Calculated properties

optB88-vdW predicts that SrPt3Zn2 (space group P6/mmm) has a ΔHf of -0.85 eV/atom. SCAN+rVV10 gives ScGaAl2N4 (space group P-42m) a ΔHf of -1.43 eV/atom. SCAN+rVV10 gives MgYIr2Ga2 (space group P-3m1) a ΔHf of -0.80 eV/atom. hybrid DFT (HSE06) gives LiZrNO (space group Pmmn) a ΔHf of -2.25 eV/atom. optB88-vdW gives LaNi2In (space group R-3m) a ΔHf of -0.40 eV/atom. optB88-vdW gives TiAuNiAl (space group F-43m) a ΔHf of -0.49 eV/atom. MS-B86bl predicts that Ti6PtGa (space group Pm-3) has a ΔHf of -0.52 eV/atom. r2SCAN+rVV10 predicts that ZrSeS (space group Cm) has a ΔHf of -1.72 eV/atom. HSE06+D3(BJ) gives PdNb2S4TeSe (space group Cm) a ΔHf of -0.93 eV/atom. DFT (PBEsol) gives Ca3Sc4O9 (space group R3) a ΔHf of -3.36 eV/atom. DFT (r2SCAN) gives Cs2GaF5 (space group P4/mmm) a ΔHf of -3.06 eV/atom. PBEsol+D4 predicts that RbNaTeI6 (space group P312) has a ΔHf of -0.96 eV/atom.